Computed values

Calculations on a C atom (in C4H10O3P; bonded to 2 H and 2 C; one of 2 alike) of reacted BuPO3H2 (split into C4H10O3P (on Hf) and H (on O)) on HfO2(-111) (monoclinic, hydroxylated, 2.3 terminal OH nm⁻² + 2.3 bridging OH nm⁻²) (θ = 0.76 nm⁻²) with r2SCAN on r2SCAN+rVV10 geometries (remark: other products may be lower) yield a Bader atomic charge q(C) in the electronic ground state of 0.08 e, a Bader charge on C in the core-hole state, including the charge of the hole of -1.05 e, a Bader electrons gained by the adsorbate upon core-hole creation (overestimates the charge transfer) of 0.08 and a range of initial-state C 1s core-level shifts among like atoms (max − min) of 0.27 eV.
With r2SCAN on r2SCAN+rVV10 geometries, we obtain for a C atom (in C2H5; bonded to 3 H and C) of the adsorbed product of the step ZnEt2 → ZnEt* + Et* on Ru(0001)-p(2×2)-O (θ = 1/4, hcp sites) (θ = 0.99 nm⁻²) (remark: the product may have lower forms) a Bader atomic charge q(C) in the electronic ground state of -0.02 e, a Bader charge on C in the core-hole state, including the charge of the hole of -1.10 e and a Bader electrons gained by the adsorbate upon core-hole creation (overestimates the charge transfer) of 0.57.